As measured, Y2O3 (Ia-3) has an electron affinity of 1.84 eV. The (11$\bar{2}$0) surface plane of A-type yttrium oxide in P$\bar{3}$m1, #164 (7.3 Å thick film) was studied in HSE06@PBE, where its CBM depth below vacuum equals 1.34 eV.